transition-state theory on r2SCAN+rVV10 predicts that the reaction F* + Hf(MeCp)2Me(OMe) → Me* + Hf(MeCp)2F(OMe) (Hf(MeCp)2Me(OMe) = methoxo(methyl)bis(methylcyclopentadienyl)hafnium) on amorphous HfO2 with 6.7 F per nm² (1.19 nm² cell, gas at 10 Pa) (remark: this method missed its lab check on sticking probabilities; a lower path may exist; one patch of a glass that a learned potential made; the slab has a lower form; with estimated vibrations) has a log10 of the prefactor of the reaction from the adsorbed state in s⁻¹ (250 °C) of 14.2 and a log10 of the rate constant of the reaction from the adsorbed state in s⁻¹ (250 °C) of -1.3.

transition-state theory on optB88-vdW//r2SCAN+rVV10 gives HfCl4 adsorbed on a full inhibitor layer of aniline (bound by aniline + OH* → C6H6N* + H2O; 4.9 per nm²), less one molecule per cell, on OH-terminated wurtzite ZnO(0001) with a bridging hydroxyl density of 5.6 nm⁻² (1.44 nm² cell, gas at 10 Pa) (remark: not checked against measurements; the polar slab has an unscreened field; with estimated vibrations) a log10 of the equilibrium fractional coverage by the intact molecule, ignoring reactions (250 °C) of -6.5.

r2SCAN+rVV10 gives tetrakis(ethylmethylamido)hafnium adsorbed on bare cubic TaN(100), distorted (1.54 nm² cell) (remark: a structure isn't fully relaxed; the ideal slab's distortion is peculiar to this cell) a change in the cell's dipole moment on adsorption (positive if its positive end points outward) of 0.81 e Å, a change in work function on adsorption of -1.01 eV, a zero-point correction to the adsorption energy of 0.13 eV and a harmonic entropy of adsorption (250 °C, 1 bar) of -312 J/(mol K).

r2SCAN+rVV10 gives the reaction Mo(CO)6 → Mo(CO)5* + CO* at a full inhibitor layer of thiophene (bound by thiophene → C4H3S* + ½ H2; 3.9 per nm²) on clean TiN(100) surface (1.78 nm² cell) (remark: not checked against measurements; from a constrained structure, not a true saddle; the inhibitors move aside, over an unknown barrier) a transition-state energy (relative to the separated reactants) of 2.04 eV and a shift of the transition-state energy by the inhibitor (inhibited less uninhibited surface, each at its best site) of 3.12 eV.

optB88-vdW//r2SCAN+rVV10 predicts that the reaction Cl* + RuO4 → RuO4Cl* (bound by one of its O in the place of that Cl) on Cl/NH-terminated β-Si3N4(0001) (6.0 Cl nm⁻², 6.0 NH nm⁻²) (1.50 nm² cell) (remark: not checked against measurements) has a reaction energy (from the separated reactants to the adsorbed products) of 0.05 eV.

rev-vdW-DF2//r2SCAN+rVV10 predicts that the reaction [C5H4N]* + MoF6 → F* + [C5H4N]MoF5* at a full inhibitor layer of pyridine (bound by pyridine → C5H4N* + ½ H2; 4.6 per nm²) on clean Mo(110) surface (1.54 nm² cell) (remark: not checked against measurements; from a constrained structure, not a true saddle) has a transition-state energy (relative to the separated reactants) of -0.20 eV.

optB88-vdW//r2SCAN+rVV10 gives the reaction MoOCl4 → MoOCl3* + Cl* on clean Ru(0001) surface (1.01 nm² cell) (remark: not checked against measurements) a reaction energy (from the separated reactants to the adsorbed products) of -4.83 eV.

transition-state theory on rev-vdW-DF2//r2SCAN+rVV10 gives the reaction RuO4 → RuO4* (between the inhibitors) at a full inhibitor layer of butyltrihydroxysilane (bound by Si(nBu)(OH)3 → SiC4H11O3* + ½ H2; 5.4 per nm²), less one molecule per cell, on bare Cu(111) (1.48 nm² cell, gas at 10 Pa) (remark: not checked against measurements; from a constrained structure, not a true saddle; the inhibitors move aside, over an unknown barrier; the reference layer relaxed to a lower form; the top may be a constrained point on the way into the layer; with estimated vibrations) a log10 of the net rate per site in s⁻¹, ignoring competing reactions (150 °C) of -1.2, a log10 of the net rate per site in s⁻¹, ignoring competing reactions (250 °C) of -2.6 and a log10 of the net rate per site in s⁻¹, ignoring competing reactions (350 °C) of -4.1.

r2SCAN+rVV10 gives MoO2Cl2 adsorbed on a full inhibitor layer of aniline (bound by aniline → aniline*; 1.3 per nm²) on clean Ir(111) surface (1.59 nm² cell) (remark: not checked against measurements) a molecular adsorption energy (negative if bound) of -2.86 eV.

HSE06-D3(BJ)//r2SCAN+rVV10 predicts that the reaction Ru(EtCp)2 → C14H17Ru* + H* (by C-H scission, and then H2O leaves to the gas; Ru(EtCp)2 = bis(ethylcyclopentadienyl)ruthenium) at a full inhibitor layer of 3-hexyne (bound by hexyne + H* → C6H11*; 2.8 per nm²) on model of the native oxide film on cobalt, wurtzite CoO(0001) with bridging OH at a surface density of 5.7 nm⁻² (1.40 nm² cell) (remark: not checked against measurements) has a reaction energy (from the separated reactants to the adsorbed products) of 1.38 eV and a reaction energy (from the separated reactants to the separated products) of 2.06 eV.

transition-state theory on rev-vdW-DF2//r2SCAN+rVV10 gives the reaction OH* + Si(nBu)(OH)3 → C4H11O3Si* + H2O (Si(nBu)(OH)3 = butyltrihydroxysilane) on amorphous SiO2 surface with an OH density of 4.1 nm⁻² (1.45 nm² cell, gas at 10 Pa) (remark: this method missed its lab check on sticking probabilities; a higher saddle may lie on the way; one patch of a glass that a learned potential made; the adsorbed and transition states count from slightly different forms of the surface; the reference surface relaxed to a lower form; the slab has a lower form) a log10 of the net rate per site in s⁻¹, ignoring competing reactions (150 °C) of -3.7, a log10 of the net rate per site in s⁻¹, ignoring competing reactions (250 °C) of -3.9, a log10 of the net rate per site in s⁻¹, ignoring competing reactions (350 °C) of -3.9 and a log10 of the net rate per site in s⁻¹, ignoring competing reactions (450 °C) of -4.0.

transition-state theory on r2SCAN+rVV10 predicts that the reaction HfI4 → HfI3* + I* at a full inhibitor layer of butanethiol (bound by BuSH → C4H9S* + ½ H2; 6.1 per nm²), less one molecule per cell, on clean W(110) surface (1.48 nm² cell, gas at 10 Pa) (remark: not checked against measurements; from a constrained structure, not a true saddle; the inhibitors move aside, over an unknown barrier; the reference layer relaxed to a lower form; the top may be a constrained point on the way into the layer; with estimated vibrations) has a Arrhenius activation energy of the reaction from the adsorbed state (250 °C) of 1.99 eV, a log10 of the prefactor of the reaction from the adsorbed state in s⁻¹ (250 °C) of 12.5, a log10 of the rate constant of the reaction from the adsorbed state in s⁻¹ (250 °C) of -6.7, a log10 of the reverse rate constant in s⁻¹ (250 °C) of -1.4 and a log10 of the forward rate per site in s⁻¹, ignoring the reverse reaction (250 °C) of -16.3.

rev-vdW-DF2//r2SCAN+rVV10 predicts that the reaction Ru(cymene)* + H2 → Ru(H2)* + cymene on amorphous MoO3 with 4.1 OH per nm² (a model of molybdenum's native oxide), carrying the product of Ru(cymene)(chd) → Ru(cymene)* + chd (1.46 nm² cell) (remark: not checked against measurements; a lower path may exist; from a constrained structure, not a true saddle; includes a rearrangement of the surface; one patch of a glass that a learned potential made; the precursor's own reaction is doubtful) has an activation barrier (from the adsorbed state) of 1.26 eV.

transition-state theory on rev-vdW-DF2//r2SCAN+rVV10 predicts that the reaction O-H* + HfCp(NMe2)3 → O-Hf(C5H5)(NMe2)2* + HNMe2 (HfCp(NMe2)3 = (cyclopentadienyl)tris(dimethylamido)hafnium) on 4H-SiC(0001) with each outermost Si atom capped by a single OH (0.98 nm² cell, gas at 10 Pa) (remark: this method missed its lab check on sticking probabilities; a higher saddle may lie on the way; on the hexagonally stacked one of this polytype's two terraces) has a Arrhenius activation energy of the reaction from the adsorbed state (250 °C) of 0.14 eV, a log10 of the rate constant of the reaction from the adsorbed state in s⁻¹ (250 °C) of 10.2 and a log10 of the reaction probability per collision (250 °C) of -3.9.

rev-vdW-DF2//r2SCAN+rVV10 predicts that the reaction [C4H12NSi]* + Hf(NMe2)4 → NMe2* + [C4H12NSi]Hf(NMe2)3* (Hf(NMe2)4 = tetrakis(dimethylamido)hafnium) at a full inhibitor layer of (dimethylamino)trimethylsilane (bound by SiMe3(NMe2) → SiC4H12N* + CH3*; 1.1 per nm²) on bare W-terminated (0001) WC (0.88 nm² cell) (remark: not checked against measurements; from a constrained structure, not a true saddle) has a transition-state energy (relative to the separated reactants) of 2.57 eV and an activation barrier (from the adsorbed state) of 3.46 eV.

transition-state theory on optB88-vdW//r2SCAN+rVV10 gives H2 adsorbed on amorphous Ta2O5 with 4.7 OH per nm² after the reaction O-H* + Ru(EtCp)(dmpd) → O-Ru(EtCp)* + Hdmpd (1.27 nm² cell) (remark: not checked against measurements; a bond of the adsorbed molecule is much longer than in the gas; one patch of a glass that a learned potential made; the precursor's own reaction is doubtful; the slab has a lower form) a Arrhenius activation energy of molecular desorption (250 °C) of 0.29 eV, a log10 of the rate constant of molecular desorption in s⁻¹ (150 °C) of 12.0 and a log10 of the rate constant of molecular desorption in s⁻¹ (250 °C) of 12.7.